Simulation summary

Q: What does DFT-r2SCAN give for the (110) face of HgGeSe (Pmn2₁, no. 31) (thickness t = 13.3 Å)?
A: The electron affinity χ is 4.49 eV.

Q: What does TM give for the (100) surface of In4GaP4As (Imm2) (4.1 Å film)?
A: The electron affinity χ is 3.85 eV.

Task: estimate the DFT-PBEsol result for the (010) face of MgCdS₂ (Pmmn, no. 59) (thickness t = 13.2 Å).
Answer: electron affinity χ 4.16 eV

Task: estimate the PBEsol+D3(BJ) result for an ultrathin sheet of Bi₄Sb₂SeTe₈.
Answer: electron affinity χ 4.60 eV